First-principles data

We ran r2SCAN meta-GGA on HfIr6Si4 (space group P-6m2) and found that its mean Bader basin volume (Hf) is 13.4 Å³, its mean Bader basin volume (Ir) is 18.6 Å³ and its mean Bader basin volume (Si) is 8.2 Å³.
We ran r²SCAN+U on CaCrAs2O7 (space group P21/c, no. 14) and found that its distance to the next valence band of its spin is 0.00 eV.